{"compound": "As₃N₅", "space_group": "Imm2, #44", "system": "biaxial ε∥ = +2.4%, (100) plane", "method": "r2SCAN+rVV10", "direction-averaged hole mass mh (harmonic mean) [m0]": 1.375, "E(ε) − E(0) [meV per atom]": 6.415, "average in-plane normal stress (+ tensile, − compressive) [GPa]": 4.003}
{"compound": "BaSb₂", "space_group": "C2/m, #12", "method": "SCAN", "remark": "doubtful: it includes the strain energy of another functional's geometry", "total energy with respect to the P21/m structure [meV per atom]": 33.91}
{"compound": "BaSrHfTiO6", "space_group": "Pmmm", "system": "+0.75% uniaxial strain along [001]", "method": "GGA-PBEsol", "E(ε) − E(0) [meV per atom]": 0.641, "tension-positive uniaxial stress [GPa]": 2.091}
{"compound": "rock-salt yttrium nitride", "method": "PET-OMat-S (machine-learned potential)", "longitudinal sound speed in the polycrystalline material [km s⁻¹]": 7.336, "transverse acoustic velocity vT in polycrystalline form [km s⁻¹]": 4.526, "θD from the mean sound velocity [K]": 606.2}
{"compound": "ZrTi₃O₈", "space_group": "Pmm2, #25", "method": "GGA-PBEsol", "calculated bandgap energy [eV]": 2.79}
{"compound": "antifluorite diiridium phosphide", "expt.": "density = 16.163 g/cm³ (x-ray), a = 5.546 Å (cubic)", "method": "GGA-PBE", "theoretical density [g/cc]": 15.80, "nearest-neighbor distance averaged over all atoms [Å]": 2.420, "a-axis length [Å]": 5.590, "mean distance d_avg of the 4 nearest atoms from the Ir site [Å]": 2.420}
{"compound": "high quartz (silica)", "system": "biaxial ε∥ = -1%, (101̄0) plane", "method": "SCAN", "E(ε) − E(0) [meV per atom]": 2.041, "average in-plane normal stress (+ tensile, − compressive) [GPa]": -2.243}
{"compound": "GaIn₂LuO₆", "space_group": "R3, #146", "system": "constrained to the ScIn₂GaO₆ lattice", "method": "r2SCANh", "calculated bandgap energy [eV]": 4.11}
{"compound": "Mo2S3Se", "system": "sheet", "method": "r²SCAN", "direction-averaged hole mass mh (harmonic mean) [m0]": 2.820}
{"compound": "Zr3SiO4", "space_group": "Imm2", "method": "GGA-PBEsol", "ΔEf [eV/atom]": -2.23}
{"compound": "FeCoB2", "space_group": "P21/m", "method": "GGA-PBEsol", "volume per atom [Å³ per atom]": 7.6}
{"compound": "SnGe₄SiN₈", "space_group": "Pm, #6", "system": "uniaxially strained by -2.4% along [100], zero transverse strain", "method": "HSE06@PBE", "calculated Eg (direct) [eV]": 3.490}